ZrTaTi6 (Amm2) by r²SCAN+SOC -> E_f 0.06 eV per atom
Cu2HgSiSeS2Te (Cm) by HSE06 -> E_f -0.40 eV per atom
In2GaN3 (Immm) by RPA@r²SCAN -> E_f 0.08 eV per atom
La3Zn4Si2 (P-62m) by r²SCAN+SOC -> E_f -0.51 eV per atom